Computed values

| formula | space group | theory | result |
|---|---|---|---|
| tetragonal K<sub>5</sub>SiN<sub>3</sub> | #115 | r²SCAN | mass per unit volume 1.09 g/cc; decomposition energy (negative if stable) 63 meV atom⁻¹; energy of cohesion 2.95 eV/atom; density of states at the Fermi level 0.41 per eV per atom |
| triclinic BaBe<sub>5</sub>P<sub>4</sub> | #2 | HSE | computed energy band gap 1.0 eV |
| cubic Sr<sub>3</sub>Fe<sub>4</sub>O<sub>9</sub> | #204 | r2SCAN+U | total magnetic moment per atom 0.2 μB/atom |
| Mg4(BH4)(BO3)2F | P21/c | r2SCAN+rVV10 | total magnetic moment per atom 0.0 μB/atom |